DFT results

* tetragonal CaO6PbTa2 (space group I-42m): DFT (PBE) lattice parameter a 5.684 Å, lattice parameter c 8.162 Å